DFT results

We ran PBEsol on HSE06 geometries on a defect pair of substitutional Au and substitutional C (Au_Si–C_Si) in diamond cubic silicon (Fd3̄m, cubic) (net charge -1, S = 1 spin state, roughly trigonal (C_3v)) and found that its net unpaired spin on all gold atoms combined is 0.32 electrons, its net unpaired spin on all carbon atoms combined is 0.03 electrons and its net unpaired spin on all silicon atoms combined is 1.65 electrons.